First-principles data

Within HSE06+D3(BJ), C16H24B2P2 in P-1 (at 1 GPa) is found to have a calculated E_g of 4.88 eV.
GaBN2 in P-4m2 (+1% uniaxial strain along [110]) was studied in SCAN+rVV10, where its energy relative to the unstrained structure equals 0.644 meV atom⁻¹ and its axial stress under uniaxial loading (tensile positive) equals 2.833 GPa.